PbGe5O12 (P-31m, #162) (bands: hse06, direction: fastest, kelvin: 300, field: 300, length: 50, alpha: 0.46) was studied in ensemble Monte Carlo (on r²SCAN's valleys corrected by HSE06, with an input set by hand) (remark: with an input chosen by hand), where its electron drift velocity at 300 kV/cm equals 2.84 10⁷ cm/s, its average electron energy at 300 kV/cm equals 0.426 eV, its transient electron drift velocity averaged over the initial 50 nm at 300 kV/cm equals 2.95 10⁷ cm/s and its electron drift mobility in the field direction from Monte Carlo simulation equals 520 cm²/(V s).
SnO (tin monoxide) (Pmn2_1, #31) was studied in ensemble Monte Carlo (on r²SCAN's valleys corrected by HSE06) (remark: with couplings borrowed from higher states), where its electron drift velocity at 300 kV/cm equals 1.38 10⁷ cm/s.
YBiO3 (yttrium bismuth oxide) (P4/nmm, #129) (bands: hse06, direction: fastest, kelvin: 300, field: 300, length: 50, alpha: 0.56) was studied in ensemble Monte Carlo (on r²SCAN's valleys corrected by HSE06, with an input set by hand) (remark: with an input chosen by hand, with imaginary phonons left out), where its electron drift velocity at 300 kV/cm equals 2.01 10⁷ cm/s, its average electron energy at 300 kV/cm equals 0.182 eV, its transient electron drift velocity averaged over the initial 50 nm at 300 kV/cm equals 1.95 10⁷ cm/s and its electron drift mobility in the field direction from Monte Carlo simulation equals 230 cm²/(V s).